compound & space group & functional & lightness (L*) & a* & b* value & C*$_{ab}$ \\
\hline
B$_{2}$Co$_{3}$Mg & P6/mmm & DFT (r2SCAN) & 73 & 6 & 5 & 8 \\
BaGa$_{3}$Ge & I4mm & DFT (r2SCAN) & 81 & 1 & -3 & 3 \\
La2Ag3Ga4Al & P-4m2 & DFT (r2SCAN) & 78 & 3 & 1 & 3 \\
GaZn$_{5}$Zr$_{6}$ & Immm & DFT (r2SCAN) & 80 & -2 & 4 & 4 \\